First-principles data

PBE gives t-ZrO₂ an energy relative to the Pca21 phase of 12.67 meV atom⁻¹.
PBEsol gives orthorhombic-I HfO₂ an energy relative to the Pca21 phase of -12.47 meV atom⁻¹.